compound	symmetry	case	functional	remark	ω_max(Γ) [cm⁻¹]
Ba2IN	R-3m	-	DFT-PBEsol	without LO-TO splitting	332
hcp Sr	-	-	DFT (LDA)	without LO-TO splitting	101
NbTiSi	Fmmm	-	DFT-PBEsol	without LO-TO splitting	439
Ni2CuAl	P4/mmm	-	DFT-HSE06	without LO-TO splitting	311
MoN3Ta2	P-62c	-	PET-OMat-S (machine-learned potential)	without LO-TO splitting	670
Ag2Ca3Pd	P4/mmm	-	DFT-HSE06	without LO-TO splitting	210
Cs2Mg4SSe3	Amm2	-	DFT-r2SCAN	without LO-TO splitting	370
O12Se3Te	P2	+3% shear deformation between [001] and [010]	DFT-PBEsol	without LO-TO splitting	733